compound & case & method & remark & result \\
\hline
bare TiN(100) & reaction MoCp2H2 → MoH2(C5H5)* + C5H5* (MoCp2H2 = bis(cyclopentadienyl)dihydridomolybdenum) at a full inhibitor layer of aniline (bound by aniline → C6H6N* + ½ H2; 4.5 per nm²), 1.78 nm² cell, gas at 10 Pa & transition-state theory on r2SCAN+rVV10 & not checked against measurements; from a constrained structure, not a true saddle; the inhibitors move aside, over an unknown barrier; with estimated vibrations & lg of the reactive collision probability at the surface at 250 °C -43.3 \\
polar orthorhombic (Pca21) HfO2 with Lu on 6.25% of the cation sites and Ta on 6.25% of the cation sites & stress-free, one quasi-random Hf28Lu2Ta2O64 cell, uniform polarization reversal through the tetragonal structure & DFT-LDA & not checked against measurements & energy barrier to polarisation reversal, ΔEb 71.5 meV per formula unit; reaction energy of polarization switching, E_final − E_initial, without dopant rearrangement -2.6 meV per formula unit; half of the polarisation reversal 2P_s along the c-axis 56.8 μC/cm2 \\
near-interface oxygen vacancy in the a-Al2O3/ZnO(11-20) stack & 0.5 Å into the amorphous Al2O3 from interface 1, total charge 0, reaction: the O vacancy + H2 → 2 H on its cations & r2SCAN+rVV10 & one path at one site in one model; the products have a lower arrangement; not checked against measurements & final-state energy relative to the isolated neutral site and gas-phase H2 -0.29 eV \\
Σ5 (740)/(810)[001] asymmetric tilt grain boundary in fcc Al & - & DFT (r2SCAN) & this method missed its lab check & γGB 0.666 J m⁻²; excess volume divided by interface area, δV 0.44 Å \\
the gas-phase dissociative ionization e⁻ + Mo(EtCp)(CO) → Mo(EtCp) + CO⁺ + 2 e⁻ & - & PBE0-D3(BJ)//ωB97X-D3(BJ) & not checked against measurements & thermodynamic threshold (T = 0 K) 16.42 eV \\
gas-phase dissociative electron attachment e⁻ + AlCl(NMe2) → Al(NMe2) + Cl⁻ & - & CCSD(T)//ωB97X-D3(BJ) & not checked against measurements & thermodynamic threshold (T = 0 K) -0.23 eV \\
H2O2 + SiCl(SiH3)3 reaction yielding HCl + Si(OOH)(SiH3)3 in water & un-ionized molecules at 1 M in pure water, without explicit solvation & ωB97M-V/C-PCM//B3LYP-D4 & checked against only a few measurements & Gibbs free energy of reaction at 25 °C 29.3 kJ/mol \\
SiH4 adsorbed on the Mo(111) surface & - & r2SCAN+rVV10//rev-vdW-DF2 & the same calculation in rev-vdW-DF2 missed its lab check on binding energies; some starts fell apart, so it may be short-lived & free energy of adsorption with harmonic vibrational contributions at 200 °C and 10 Pa -0.57 eV; free energy of adsorption with harmonic vibrational contributions at 300 °C and 10 Pa -0.36 eV; free energy of adsorption with harmonic vibrational contributions at 400 °C and 10 Pa -0.15 eV \\